When F replacing O (F(O)) in wurtzite beryllium oxide (charge +1, atom: Be with 3 O at 1.59 to 1.60 Å and 1 F at 1.80 Å, 1.8 Å from the defect) is calculated with r2SCAN ΔSCF (remark: such values missed their lab check, which had only other elements; functionals differ on Be's initial-state shifts), the initial-state term of ΔEB(Be 1s) (defective minus perfect crystal) is 1.17 eV and the final-state contribution to the Be 1s core-level shift relative to the perfect crystal is 0.19 eV. We ran r2SCAN ΔSCF on Be on Ga's site next to S on N's site in wurtzite GaN (space group P63mc) (charge 0, atom: Be with 3 N at 1.75 to 1.76 Å and 1 S at 2.14 Å, part of the defect) (remark: such values missed their lab check, which had only other elements; functionals differ on Be's initial-state shifts) and found that its initial-state term of ΔEB(Be 1s) (reference: Be on the Ga site, defect charge -1) is 0.44 eV and its final-state screening term in ΔEB(Be 1s) relative to Be_Ga(q = -1) is -0.01 eV.